First-principles data

Within r2SCAN, Br_Te (site 1 of 2) in PtS2Te3Y6 (C2/m, monoclinic) (1/12 substitution) is found to have a DOS near E_F (about ±0.4 eV) of 0.426 states/eV per atom.
Within HSE06, AgO2Rb (Pmmm, orthorhombic) is found to have a theoretical largest energy gap near the Fermi level of 2.318 eV and a theoretical energy gap between occupied and unoccupied states of 2.318 eV.
The (100) surface of Cs2AgCuBr6 (I4/mmm) (7.4 Å film) was studied in MACE-MPA-0 (machine-learned potential), where its surface energy γ equals 0.08 J m-2.
The (001) surface of ClNaO2 (C2/c, monoclinic) (11.4 Å thin film) was studied in SevenNet-0 (machine-learned potential), where its surface energy γ equals 0.17 J m-2.
A sheet of CaSn2S5 (Pmmn) (2 layers) was studied in optB88-vdW, where its hole effective mass m_h* harmonically averaged over directions equals 0.709 m0.
The (101) surface of WRh2 (I41/amd) (7.6 Å film) was studied in r2SCAN, where its work function Φ equals 4.60 eV.
Al_Ir× in Al4IrNi2Ru (R-3m, rhombohedral) (32-atom supercell, elemental reference states) was studied in PBEsol, where its ΔE_f equals 2.21 eV.
AlCuHfIr (F-43m, cubic) was studied in PBEsol, where its E_f equals -0.64 eV/atom.